Boltzmann equation in r2SCAN, with Hg's mass set to 24.3 run on HgIn2S4 thiospinel, temperature: 300, grain: 20, mass of: Hg, mass: 24.3 finished: mean lattice thermal conductivity at 300 K by the Boltzmann equation in r2SCAN, with one element's mass changed = 3.32 W/(m K), lattice thermal conductivity in its best direction at 300 K by the Boltzmann equation in r2SCAN, with one element's mass changed = 3.32 W/(m K), lattice thermal conductivity in its worst direction at 300 K by the Boltzmann equation in r2SCAN, with one element's mass changed = 3.32 W/(m K), ratio of the best direction's lattice thermal conductivity to the worst's at 300 K by the Boltzmann equation in r2SCAN, with one element's mass changed = 1.00, mean lattice thermal conductivity with one isotope of each element at 300 K by the Boltzmann equation in r2SCAN, with one element's mass changed = 3.33 W/(m K), mean width of the phonons, as a share of their frequency, at 300 K by the Boltzmann equation in r2SCAN, with one element's mass changed = 4.20 %
Boltzmann equation in r2SCAN+rVV10, with Cd's mass set to 200.6 run on Cd4BeIn2Te8 (I-4m2), temperature: 300, mass of: Cd, mass: 200.6 finished: mean lattice thermal conductivity at 300 K by the Boltzmann equation in r2SCAN, with one element's mass changed = 2.25 W/(m K), lattice thermal conductivity in its best direction at 300 K by the Boltzmann equation in r2SCAN, with one element's mass changed = 2.32 W/(m K), lattice thermal conductivity in its worst direction at 300 K by the Boltzmann equation in r2SCAN, with one element's mass changed = 2.21 W/(m K), ratio of the best direction's lattice thermal conductivity to the worst's at 300 K by the Boltzmann equation in r2SCAN, with one element's mass changed = 1.05, mean lattice thermal conductivity with one isotope of each element at 300 K by the Boltzmann equation in r2SCAN, with one element's mass changed = 2.28 W/(m K), mean width of the phonons, as a share of their frequency, at 300 K by the Boltzmann equation in r2SCAN, with one element's mass changed = 1.76 %
Boltzmann equation in r2SCAN, with Ag's mass set to 27 run on Ag2BeSnSe4 (I-4), temperature: 300, mass of: Ag, mass: 27.0 finished: mean lattice thermal conductivity at 300 K by the Boltzmann equation in r2SCAN, with one element's mass changed = 1.54 W/(m K), lattice thermal conductivity in its best direction at 300 K by the Boltzmann equation in r2SCAN, with one element's mass changed = 1.57 W/(m K), lattice thermal conductivity in its worst direction at 300 K by the Boltzmann equation in r2SCAN, with one element's mass changed = 1.47 W/(m K), ratio of the best direction's lattice thermal conductivity to the worst's at 300 K by the Boltzmann equation in r2SCAN, with one element's mass changed = 1.07, mean lattice thermal conductivity with one isotope of each element at 300 K by the Boltzmann equation in r2SCAN, with one element's mass changed = 1.55 W/(m K), mean width of the phonons, as a share of their frequency, at 300 K by the Boltzmann equation in r2SCAN, with one element's mass changed = 4.82 %
Boltzmann equation in r2SCAN, with Be's mass set to 65.4 run on ZnBeO2 (Pna21), temperature: 300, mass of: Be, mass: 65.4 finished: mean lattice thermal conductivity at 300 K by the Boltzmann equation in r2SCAN, with one element's mass changed = 25.39 W/(m K), lattice thermal conductivity in its best direction at 300 K by the Boltzmann equation in r2SCAN, with one element's mass changed = 27.60 W/(m K), lattice thermal conductivity in its worst direction at 300 K by the Boltzmann equation in r2SCAN, with one element's mass changed = 22.15 W/(m K), ratio of the best direction's lattice thermal conductivity to the worst's at 300 K by the Boltzmann equation in r2SCAN, with one element's mass changed = 1.25, mean lattice thermal conductivity with one isotope of each element at 300 K by the Boltzmann equation in r2SCAN, with one element's mass changed = 26.26 W/(m K), mean width of the phonons, as a share of their frequency, at 300 K by the Boltzmann equation in r2SCAN, with one element's mass changed = 1.20 %
Boltzmann equation in r2SCAN+rVV10, with Sr's mass set to 300 run on SrW4O12 (Im-3m), temperature: 300, grain: 20, mass of: Sr, mass: 300.0 (remark: without scattering by electrons; metallic, and in good metals electrons carry most of the heat; the lattice part leaves out scattering by electrons, so may be too high) finished: mean lattice thermal conductivity at 300 K by the Boltzmann equation in r2SCAN, with one element's mass changed = 17.78 W/(m K), lattice thermal conductivity in its best direction at 300 K by the Boltzmann equation in r2SCAN, with one element's mass changed = 17.78 W/(m K), lattice thermal conductivity in its worst direction at 300 K by the Boltzmann equation in r2SCAN, with one element's mass changed = 17.78 W/(m K), ratio of the best direction's lattice thermal conductivity to the worst's at 300 K by the Boltzmann equation in r2SCAN, with one element's mass changed = 1.00, mean lattice thermal conductivity with one isotope of each element at 300 K by the Boltzmann equation in r2SCAN, with one element's mass changed = 17.86 W/(m K), lattice thermal conductivity along a at 300 K by the Boltzmann equation in r2SCAN, with one element's mass changed = 17.78 W/(m K)
Boltzmann equation in r2SCAN, with Sb's mass set to 74.9 run on ordered AlSb0.125As0.875 (F-43m), temperature: 300, mass of: Sb, mass: 74.9 finished: mean lattice thermal conductivity at 300 K by the Boltzmann equation in r2SCAN, with one element's mass changed = 70.91 W/(m K), lattice thermal conductivity in its best direction at 300 K by the Boltzmann equation in r2SCAN, with one element's mass changed = 70.91 W/(m K), lattice thermal conductivity in its worst direction at 300 K by the Boltzmann equation in r2SCAN, with one element's mass changed = 70.91 W/(m K), ratio of the best direction's lattice thermal conductivity to the worst's at 300 K by the Boltzmann equation in r2SCAN, with one element's mass changed = 1.00, mean lattice thermal conductivity with one isotope of each element at 300 K by the Boltzmann equation in r2SCAN, with one element's mass changed = 71.24 W/(m K), mean width of the phonons, as a share of their frequency, at 300 K by the Boltzmann equation in r2SCAN, with one element's mass changed = 0.29 %
Boltzmann equation in r2SCAN+rVV10, with Ga's mass set to 114.8 run on Ga5SnSb3Te (P1), temperature: 300, mass of: Ga, mass: 114.8 finished: mean lattice thermal conductivity at 300 K by the Boltzmann equation in r2SCAN, with one element's mass changed = 9.91 W/(m K), lattice thermal conductivity in its best direction at 300 K by the Boltzmann equation in r2SCAN, with one element's mass changed = 10.09 W/(m K), lattice thermal conductivity in its worst direction at 300 K by the Boltzmann equation in r2SCAN, with one element's mass changed = 9.71 W/(m K), ratio of the best direction's lattice thermal conductivity to the worst's at 300 K by the Boltzmann equation in r2SCAN, with one element's mass changed = 1.04, mean lattice thermal conductivity with one isotope of each element at 300 K by the Boltzmann equation in r2SCAN, with one element's mass changed = 10.07 W/(m K), mean width of the phonons, as a share of their frequency, at 300 K by the Boltzmann equation in r2SCAN, with one element's mass changed = 0.90 %
Boltzmann equation in r2SCAN+rVV10, with Sr's mass set to 40.1 run on Sr2In2SeS4 (P-3m1), temperature: 300, mass of: Sr, mass: 40.1 finished: mean lattice thermal conductivity at 300 K by the Boltzmann equation in r2SCAN, with one element's mass changed = 5.28 W/(m K), lattice thermal conductivity in its best direction at 300 K by the Boltzmann equation in r2SCAN, with one element's mass changed = 6.88 W/(m K), lattice thermal conductivity in its worst direction at 300 K by the Boltzmann equation in r2SCAN, with one element's mass changed = 2.09 W/(m K), ratio of the best direction's lattice thermal conductivity to the worst's at 300 K by the Boltzmann equation in r2SCAN, with one element's mass changed = 3.30, mean lattice thermal conductivity with one isotope of each element at 300 K by the Boltzmann equation in r2SCAN, with one element's mass changed = 5.32 W/(m K), mean width of the phonons, as a share of their frequency, at 300 K by the Boltzmann equation in r2SCAN, with one element's mass changed = 1.77 %
Boltzmann equation in r2SCAN, with Zr's mass set to 178.5 run on Zr3SiO8 (P-43m), temperature: 300, mass of: Zr, mass: 178.5 finished: mean lattice thermal conductivity at 300 K by the Boltzmann equation in r2SCAN, with one element's mass changed = 7.23 W/(m K), lattice thermal conductivity in its best direction at 300 K by the Boltzmann equation in r2SCAN, with one element's mass changed = 7.23 W/(m K), lattice thermal conductivity in its worst direction at 300 K by the Boltzmann equation in r2SCAN, with one element's mass changed = 7.23 W/(m K), ratio of the best direction's lattice thermal conductivity to the worst's at 300 K by the Boltzmann equation in r2SCAN, with one element's mass changed = 1.00, mean lattice thermal conductivity with one isotope of each element at 300 K by the Boltzmann equation in r2SCAN, with one element's mass changed = 7.33 W/(m K), mean width of the phonons, as a share of their frequency, at 300 K by the Boltzmann equation in r2SCAN, with one element's mass changed = 1.65 %
Boltzmann equation in r2SCAN, with Cs's mass set to 23 run on CsLiZnS2 (I-4m2), temperature: 300, mass of: Cs, mass: 23.0 finished: mean lattice thermal conductivity at 300 K by the Boltzmann equation in r2SCAN, with one element's mass changed = 4.04 W/(m K), lattice thermal conductivity in its best direction at 300 K by the Boltzmann equation in r2SCAN, with one element's mass changed = 5.31 W/(m K), lattice thermal conductivity in its worst direction at 300 K by the Boltzmann equation in r2SCAN, with one element's mass changed = 1.50 W/(m K), ratio of the best direction's lattice thermal conductivity to the worst's at 300 K by the Boltzmann equation in r2SCAN, with one element's mass changed = 3.54, mean lattice thermal conductivity with one isotope of each element at 300 K by the Boltzmann equation in r2SCAN, with one element's mass changed = 4.14 W/(m K), mean width of the phonons, as a share of their frequency, at 300 K by the Boltzmann equation in r2SCAN, with one element's mass changed = 1.88 %
Boltzmann equation in r2SCAN, with In's mass set to 27 run on In2SiO5 (Pnnm), temperature: 300, mass of: In, mass: 27.0 finished: mean lattice thermal conductivity at 300 K by the Boltzmann equation in r2SCAN, with one element's mass changed = 8.18 W/(m K), lattice thermal conductivity in its best direction at 300 K by the Boltzmann equation in r2SCAN, with one element's mass changed = 9.81 W/(m K), lattice thermal conductivity in its worst direction at 300 K by the Boltzmann equation in r2SCAN, with one element's mass changed = 5.82 W/(m K), ratio of the best direction's lattice thermal conductivity to the worst's at 300 K by the Boltzmann equation in r2SCAN, with one element's mass changed = 1.69, mean lattice thermal conductivity with one isotope of each element at 300 K by the Boltzmann equation in r2SCAN, with one element's mass changed = 8.21 W/(m K), mean width of the phonons, as a share of their frequency, at 300 K by the Boltzmann equation in r2SCAN, with one element's mass changed = 1.49 %
Boltzmann equation in r2SCAN, with Rb's mass set to 10 run on RbCu2TaTe4 (Ama2), temperature: 300, mass of: Rb, mass: 10.0 finished: mean lattice thermal conductivity at 300 K by the Boltzmann equation in r2SCAN, with one element's mass changed = 0.52 W/(m K), lattice thermal conductivity in its best direction at 300 K by the Boltzmann equation in r2SCAN, with one element's mass changed = 0.86 W/(m K), lattice thermal conductivity in its worst direction at 300 K by the Boltzmann equation in r2SCAN, with one element's mass changed = 0.20 W/(m K), ratio of the best direction's lattice thermal conductivity to the worst's at 300 K by the Boltzmann equation in r2SCAN, with one element's mass changed = 4.35, mean lattice thermal conductivity with one isotope of each element at 300 K by the Boltzmann equation in r2SCAN, with one element's mass changed = 0.52 W/(m K), mean width of the phonons, as a share of their frequency, at 300 K by the Boltzmann equation in r2SCAN, with one element's mass changed = 6.44 %
Boltzmann equation in r2SCAN, with Mg's mass set to 112.4 run on spinel MgRh2O4, temperature: 300, mass of: Mg, mass: 112.4 finished: mean lattice thermal conductivity at 300 K by the Boltzmann equation in r2SCAN, with one element's mass changed = 40.51 W/(m K), lattice thermal conductivity in its best direction at 300 K by the Boltzmann equation in r2SCAN, with one element's mass changed = 40.51 W/(m K), lattice thermal conductivity in its worst direction at 300 K by the Boltzmann equation in r2SCAN, with one element's mass changed = 40.51 W/(m K), ratio of the best direction's lattice thermal conductivity to the worst's at 300 K by the Boltzmann equation in r2SCAN, with one element's mass changed = 1.00, mean lattice thermal conductivity with one isotope of each element at 300 K by the Boltzmann equation in r2SCAN, with one element's mass changed = 43.15 W/(m K), mean width of the phonons, as a share of their frequency, at 300 K by the Boltzmann equation in r2SCAN, with one element's mass changed = 0.40 %
Boltzmann equation in r2SCAN, with Lu's mass set to 45 run on LSO (Lu2SiO5), temperature: 300, mass of: Lu, mass: 45.0 finished: mean lattice thermal conductivity at 300 K by the Boltzmann equation in r2SCAN, with one element's mass changed = 4.57 W/(m K), lattice thermal conductivity in its best direction at 300 K by the Boltzmann equation in r2SCAN, with one element's mass changed = 4.83 W/(m K), lattice thermal conductivity in its worst direction at 300 K by the Boltzmann equation in r2SCAN, with one element's mass changed = 4.32 W/(m K), ratio of the best direction's lattice thermal conductivity to the worst's at 300 K by the Boltzmann equation in r2SCAN, with one element's mass changed = 1.12, mean lattice thermal conductivity with one isotope of each element at 300 K by the Boltzmann equation in r2SCAN, with one element's mass changed = 4.58 W/(m K), mean width of the phonons, as a share of their frequency, at 300 K by the Boltzmann equation in r2SCAN, with one element's mass changed = 1.64 %
Boltzmann equation in r2SCAN, with Sn's mass set to 72.6 run on chalcopyrite CdSnP2 (I-42d), temperature: 300, mass of: Sn, mass: 72.6 finished: mean lattice thermal conductivity at 300 K by the Boltzmann equation in r2SCAN, with one element's mass changed = 13.30 W/(m K), lattice thermal conductivity in its best direction at 300 K by the Boltzmann equation in r2SCAN, with one element's mass changed = 13.36 W/(m K), lattice thermal conductivity in its worst direction at 300 K by the Boltzmann equation in r2SCAN, with one element's mass changed = 13.27 W/(m K), ratio of the best direction's lattice thermal conductivity to the worst's at 300 K by the Boltzmann equation in r2SCAN, with one element's mass changed = 1.01, mean lattice thermal conductivity with one isotope of each element at 300 K by the Boltzmann equation in r2SCAN, with one element's mass changed = 13.73 W/(m K), mean width of the phonons, as a share of their frequency, at 300 K by the Boltzmann equation in r2SCAN, with one element's mass changed = 0.60 %
Boltzmann equation in r2SCAN+rVV10, with Ga's mass set to 114.8 run on Ga2TeS2 (I41md), temperature: 300, mass of: Ga, mass: 114.8 finished: mean lattice thermal conductivity at 300 K by the Boltzmann equation in r2SCAN, with one element's mass changed = 4.29 W/(m K), lattice thermal conductivity in its best direction at 300 K by the Boltzmann equation in r2SCAN, with one element's mass changed = 4.38 W/(m K), lattice thermal conductivity in its worst direction at 300 K by the Boltzmann equation in r2SCAN, with one element's mass changed = 4.24 W/(m K), ratio of the best direction's lattice thermal conductivity to the worst's at 300 K by the Boltzmann equation in r2SCAN, with one element's mass changed = 1.03, mean lattice thermal conductivity with one isotope of each element at 300 K by the Boltzmann equation in r2SCAN, with one element's mass changed = 4.38 W/(m K), mean width of the phonons, as a share of their frequency, at 300 K by the Boltzmann equation in r2SCAN, with one element's mass changed = 1.09 %
Boltzmann equation in r2SCAN+rVV10, with N's mass set to 70 run on MgIn2GeN4 (Pmn21), temperature: 300, mass of: N, mass: 70.0 finished: mean lattice thermal conductivity at 300 K by the Boltzmann equation in r2SCAN, with one element's mass changed = 29.61 W/(m K), lattice thermal conductivity in its best direction at 300 K by the Boltzmann equation in r2SCAN, with one element's mass changed = 31.00 W/(m K), lattice thermal conductivity in its worst direction at 300 K by the Boltzmann equation in r2SCAN, with one element's mass changed = 27.10 W/(m K), ratio of the best direction's lattice thermal conductivity to the worst's at 300 K by the Boltzmann equation in r2SCAN, with one element's mass changed = 1.14, mean lattice thermal conductivity with one isotope of each element at 300 K by the Boltzmann equation in r2SCAN, with one element's mass changed = 29.94 W/(m K), mean width of the phonons, as a share of their frequency, at 300 K by the Boltzmann equation in r2SCAN, with one element's mass changed = 0.38 %
Boltzmann equation in r2SCAN+rVV10, with Be's mass set to 200.6 run on Cu2BeGeTe4 (I-4), temperature: 300, mass of: Be, mass: 200.6 finished: mean lattice thermal conductivity at 300 K by the Boltzmann equation in r2SCAN, with one element's mass changed = 8.41 W/(m K), lattice thermal conductivity in its best direction at 300 K by the Boltzmann equation in r2SCAN, with one element's mass changed = 8.65 W/(m K), lattice thermal conductivity in its worst direction at 300 K by the Boltzmann equation in r2SCAN, with one element's mass changed = 7.92 W/(m K), ratio of the best direction's lattice thermal conductivity to the worst's at 300 K by the Boltzmann equation in r2SCAN, with one element's mass changed = 1.09, mean lattice thermal conductivity with one isotope of each element at 300 K by the Boltzmann equation in r2SCAN, with one element's mass changed = 8.51 W/(m K), mean width of the phonons, as a share of their frequency, at 300 K by the Boltzmann equation in r2SCAN, with one element's mass changed = 1.24 %
Boltzmann equation in r2SCAN, with Cd's mass set to 200.6 run on CuCd2BSe4 (I-4), temperature: 300, mass of: Cd, mass: 200.6 finished: mean lattice thermal conductivity at 300 K by the Boltzmann equation in r2SCAN, with one element's mass changed = 2.47 W/(m K), lattice thermal conductivity in its best direction at 300 K by the Boltzmann equation in r2SCAN, with one element's mass changed = 2.66 W/(m K), lattice thermal conductivity in its worst direction at 300 K by the Boltzmann equation in r2SCAN, with one element's mass changed = 2.09 W/(m K), ratio of the best direction's lattice thermal conductivity to the worst's at 300 K by the Boltzmann equation in r2SCAN, with one element's mass changed = 1.27, mean lattice thermal conductivity with one isotope of each element at 300 K by the Boltzmann equation in r2SCAN, with one element's mass changed = 2.53 W/(m K), mean width of the phonons, as a share of their frequency, at 300 K by the Boltzmann equation in r2SCAN, with one element's mass changed = 2.15 %
Boltzmann equation in r2SCAN, with Si's mass set to 72.6 run on Al2SiO4F2 (Pnma), temperature: 300, mass of: Si, mass: 72.6 finished: mean lattice thermal conductivity at 300 K by the Boltzmann equation in r2SCAN, with one element's mass changed = 25.44 W/(m K), lattice thermal conductivity in its best direction at 300 K by the Boltzmann equation in r2SCAN, with one element's mass changed = 26.78 W/(m K), lattice thermal conductivity in its worst direction at 300 K by the Boltzmann equation in r2SCAN, with one element's mass changed = 23.21 W/(m K), ratio of the best direction's lattice thermal conductivity to the worst's at 300 K by the Boltzmann equation in r2SCAN, with one element's mass changed = 1.15, mean lattice thermal conductivity with one isotope of each element at 300 K by the Boltzmann equation in r2SCAN, with one element's mass changed = 25.66 W/(m K), mean width of the phonons, as a share of their frequency, at 300 K by the Boltzmann equation in r2SCAN, with one element's mass changed = 0.68 %
Boltzmann equation in r2SCAN, with Ga's mass set to 27 run on Ga2SiO5 (Pnnm), temperature: 300, mass of: Ga, mass: 27.0 finished: mean lattice thermal conductivity at 300 K by the Boltzmann equation in r2SCAN, with one element's mass changed = 6.38 W/(m K), lattice thermal conductivity in its best direction at 300 K by the Boltzmann equation in r2SCAN, with one element's mass changed = 7.45 W/(m K), lattice thermal conductivity in its worst direction at 300 K by the Boltzmann equation in r2SCAN, with one element's mass changed = 4.23 W/(m K), ratio of the best direction's lattice thermal conductivity to the worst's at 300 K by the Boltzmann equation in r2SCAN, with one element's mass changed = 1.76, mean lattice thermal conductivity with one isotope of each element at 300 K by the Boltzmann equation in r2SCAN, with one element's mass changed = 6.42 W/(m K), mean width of the phonons, as a share of their frequency, at 300 K by the Boltzmann equation in r2SCAN, with one element's mass changed = 2.99 %
Boltzmann equation in r2SCAN+rVV10, with N's mass set to 75 run on MgGa2SnN4 (I-42m), temperature: 300, mass of: N, mass: 75.0 finished: mean lattice thermal conductivity at 300 K by the Boltzmann equation in r2SCAN, with one element's mass changed = 54.02 W/(m K), lattice thermal conductivity in its best direction at 300 K by the Boltzmann equation in r2SCAN, with one element's mass changed = 54.40 W/(m K), lattice thermal conductivity in its worst direction at 300 K by the Boltzmann equation in r2SCAN, with one element's mass changed = 53.83 W/(m K), ratio of the best direction's lattice thermal conductivity to the worst's at 300 K by the Boltzmann equation in r2SCAN, with one element's mass changed = 1.01, mean lattice thermal conductivity with one isotope of each element at 300 K by the Boltzmann equation in r2SCAN, with one element's mass changed = 56.16 W/(m K), mean width of the phonons, as a share of their frequency, at 300 K by the Boltzmann equation in r2SCAN, with one element's mass changed = 0.26 %
Boltzmann equation in r2SCAN, with Al's mass set to 69.7 run on CaAl4O7 (C2/c), temperature: 300, mass of: Al, mass: 69.7 finished: mean lattice thermal conductivity at 300 K by the Boltzmann equation in r2SCAN, with one element's mass changed = 8.41 W/(m K), lattice thermal conductivity in its best direction at 300 K by the Boltzmann equation in r2SCAN, with one element's mass changed = 10.63 W/(m K), lattice thermal conductivity in its worst direction at 300 K by the Boltzmann equation in r2SCAN, with one element's mass changed = 7.06 W/(m K), ratio of the best direction's lattice thermal conductivity to the worst's at 300 K by the Boltzmann equation in r2SCAN, with one element's mass changed = 1.51, mean lattice thermal conductivity with one isotope of each element at 300 K by the Boltzmann equation in r2SCAN, with one element's mass changed = 8.43 W/(m K), mean width of the phonons, as a share of their frequency, at 300 K by the Boltzmann equation in r2SCAN, with one element's mass changed = 1.19 %
Boltzmann equation in r2SCAN, with Hg's mass set to 69.7 run on HgGa4Sb4Te (R3m), temperature: 300, mass of: Hg, mass: 69.7 finished: mean lattice thermal conductivity at 300 K by the Boltzmann equation in r2SCAN, with one element's mass changed = 4.53 W/(m K), lattice thermal conductivity in its best direction at 300 K by the Boltzmann equation in r2SCAN, with one element's mass changed = 5.67 W/(m K), lattice thermal conductivity in its worst direction at 300 K by the Boltzmann equation in r2SCAN, with one element's mass changed = 2.25 W/(m K), ratio of the best direction's lattice thermal conductivity to the worst's at 300 K by the Boltzmann equation in r2SCAN, with one element's mass changed = 2.52, mean lattice thermal conductivity with one isotope of each element at 300 K by the Boltzmann equation in r2SCAN, with one element's mass changed = 4.59 W/(m K), mean width of the phonons, as a share of their frequency, at 300 K by the Boltzmann equation in r2SCAN, with one element's mass changed = 1.79 %
Boltzmann equation in r2SCAN, with Mg's mass set to 65.4 run on MgCrO4 (Cmcm), temperature: 300, mass of: Mg, mass: 65.4 finished: mean lattice thermal conductivity at 300 K by the Boltzmann equation in r2SCAN, with one element's mass changed = 7.58 W/(m K), lattice thermal conductivity in its best direction at 300 K by the Boltzmann equation in r2SCAN, with one element's mass changed = 9.81 W/(m K), lattice thermal conductivity in its worst direction at 300 K by the Boltzmann equation in r2SCAN, with one element's mass changed = 6.43 W/(m K), ratio of the best direction's lattice thermal conductivity to the worst's at 300 K by the Boltzmann equation in r2SCAN, with one element's mass changed = 1.53, mean lattice thermal conductivity with one isotope of each element at 300 K by the Boltzmann equation in r2SCAN, with one element's mass changed = 7.71 W/(m K), mean width of the phonons, as a share of their frequency, at 300 K by the Boltzmann equation in r2SCAN, with one element's mass changed = 1.96 %
Boltzmann equation in r2SCAN, with S's mass set to 79 run on TlLaS2 (R-3m), temperature: 300, mass of: S, mass: 79.0 finished: mean lattice thermal conductivity at 300 K by the Boltzmann equation in r2SCAN, with one element's mass changed = 1.16 W/(m K), lattice thermal conductivity in its best direction at 300 K by the Boltzmann equation in r2SCAN, with one element's mass changed = 1.38 W/(m K), lattice thermal conductivity in its worst direction at 300 K by the Boltzmann equation in r2SCAN, with one element's mass changed = 0.71 W/(m K), ratio of the best direction's lattice thermal conductivity to the worst's at 300 K by the Boltzmann equation in r2SCAN, with one element's mass changed = 1.95, mean lattice thermal conductivity with one isotope of each element at 300 K by the Boltzmann equation in r2SCAN, with one element's mass changed = 1.16 W/(m K), mean width of the phonons, as a share of their frequency, at 300 K by the Boltzmann equation in r2SCAN, with one element's mass changed = 5.01 %
Boltzmann equation in r2SCAN, with Pt's mass set to 24.3 run on MgZnPtO4 (P4122), temperature: 300, grain: 20, mass of: Pt, mass: 24.3 finished: mean lattice thermal conductivity at 300 K by the Boltzmann equation in r2SCAN, with one element's mass changed = 23.42 W/(m K), lattice thermal conductivity in its best direction at 300 K by the Boltzmann equation in r2SCAN, with one element's mass changed = 24.69 W/(m K), lattice thermal conductivity in its worst direction at 300 K by the Boltzmann equation in r2SCAN, with one element's mass changed = 22.78 W/(m K), ratio of the best direction's lattice thermal conductivity to the worst's at 300 K by the Boltzmann equation in r2SCAN, with one element's mass changed = 1.08, mean lattice thermal conductivity with one isotope of each element at 300 K by the Boltzmann equation in r2SCAN, with one element's mass changed = 24.08 W/(m K), mean width of the phonons, as a share of their frequency, at 300 K by the Boltzmann equation in r2SCAN, with one element's mass changed = 0.83 %
Boltzmann equation in r2SCAN, with Sb's mass set to 180.9 run on BaSb2O6 (P-31m), temperature: 300, mass of: Sb, mass: 180.9 finished: mean lattice thermal conductivity at 300 K by the Boltzmann equation in r2SCAN, with one element's mass changed = 7.63 W/(m K), lattice thermal conductivity in its best direction at 300 K by the Boltzmann equation in r2SCAN, with one element's mass changed = 9.48 W/(m K), lattice thermal conductivity in its worst direction at 300 K by the Boltzmann equation in r2SCAN, with one element's mass changed = 3.94 W/(m K), ratio of the best direction's lattice thermal conductivity to the worst's at 300 K by the Boltzmann equation in r2SCAN, with one element's mass changed = 2.41, mean lattice thermal conductivity with one isotope of each element at 300 K by the Boltzmann equation in r2SCAN, with one element's mass changed = 7.69 W/(m K), mean width of the phonons, as a share of their frequency, at 300 K by the Boltzmann equation in r2SCAN, with one element's mass changed = 0.86 %
Boltzmann equation in r2SCAN, with Pr's mass set to 87.6 run on perovskite PrScO3, temperature: 300, mass of: Pr, mass: 87.6 finished: mean lattice thermal conductivity at 300 K by the Boltzmann equation in r2SCAN, with one element's mass changed = 5.59 W/(m K), lattice thermal conductivity in its best direction at 300 K by the Boltzmann equation in r2SCAN, with one element's mass changed = 5.81 W/(m K), lattice thermal conductivity in its worst direction at 300 K by the Boltzmann equation in r2SCAN, with one element's mass changed = 5.15 W/(m K), ratio of the best direction's lattice thermal conductivity to the worst's at 300 K by the Boltzmann equation in r2SCAN, with one element's mass changed = 1.13, mean lattice thermal conductivity with one isotope of each element at 300 K by the Boltzmann equation in r2SCAN, with one element's mass changed = 5.59 W/(m K), mean width of the phonons, as a share of their frequency, at 300 K by the Boltzmann equation in r2SCAN, with one element's mass changed = 2.11 %
Boltzmann equation in r2SCAN, with Be's mass set to 65 run on chalcopyrite BeSiAs2, temperature: 300, grain: 50, mass of: Be, mass: 65.0 finished: mean lattice thermal conductivity at 300 K by the Boltzmann equation in r2SCAN, with one element's mass changed = 44.81 W/(m K), lattice thermal conductivity in its best direction at 300 K by the Boltzmann equation in r2SCAN, with one element's mass changed = 45.53 W/(m K), lattice thermal conductivity in its worst direction at 300 K by the Boltzmann equation in r2SCAN, with one element's mass changed = 43.35 W/(m K), ratio of the best direction's lattice thermal conductivity to the worst's at 300 K by the Boltzmann equation in r2SCAN, with one element's mass changed = 1.05, mean lattice thermal conductivity with one isotope of each element at 300 K by the Boltzmann equation in r2SCAN, with one element's mass changed = 44.97 W/(m K), mean width of the phonons, as a share of their frequency, at 300 K by the Boltzmann equation in r2SCAN, with one element's mass changed = 0.32 %
Boltzmann equation in r2SCAN+rVV10, with Hg's mass set to 112.4 run on ordered Mg0.25Hg0.5Cd0.25S (I-42m), temperature: 300, mass of: Hg, mass: 112.4 finished: mean lattice thermal conductivity at 300 K by the Boltzmann equation in r2SCAN, with one element's mass changed = 1.01 W/(m K), lattice thermal conductivity in its best direction at 300 K by the Boltzmann equation in r2SCAN, with one element's mass changed = 1.12 W/(m K), lattice thermal conductivity in its worst direction at 300 K by the Boltzmann equation in r2SCAN, with one element's mass changed = 0.79 W/(m K), ratio of the best direction's lattice thermal conductivity to the worst's at 300 K by the Boltzmann equation in r2SCAN, with one element's mass changed = 1.41, mean lattice thermal conductivity with one isotope of each element at 300 K by the Boltzmann equation in r2SCAN, with one element's mass changed = 1.01 W/(m K), mean width of the phonons, as a share of their frequency, at 300 K by the Boltzmann equation in r2SCAN, with one element's mass changed = 4.08 %
Boltzmann equation in r2SCAN, with Be's mass set to 24.3 run on chalcopyrite BeSnAs2, temperature: 300, mass of: Be, mass: 24.3 finished: mean lattice thermal conductivity at 300 K by the Boltzmann equation in r2SCAN, with one element's mass changed = 23.38 W/(m K), lattice thermal conductivity in its best direction at 300 K by the Boltzmann equation in r2SCAN, with one element's mass changed = 24.21 W/(m K), lattice thermal conductivity in its worst direction at 300 K by the Boltzmann equation in r2SCAN, with one element's mass changed = 21.72 W/(m K), ratio of the best direction's lattice thermal conductivity to the worst's at 300 K by the Boltzmann equation in r2SCAN, with one element's mass changed = 1.11, mean lattice thermal conductivity with one isotope of each element at 300 K by the Boltzmann equation in r2SCAN, with one element's mass changed = 24.59 W/(m K), mean width of the phonons, as a share of their frequency, at 300 K by the Boltzmann equation in r2SCAN, with one element's mass changed = 0.37 %